Calculated properties

According to PBEsol, the (40-43) twin boundary in WC-type TaN (remark: not checked against measurements; a lower structure may exist) has an E_GB of 2.799 J/m^2.
At the r²SCAN level, the Σ59 (553)[1-10] symmetric tilt grain boundary in rock-salt TiN (remark: not checked against measurements) shows an E_GB of 2.478 J/m^2 and a V_xs/A of 0.52 Å.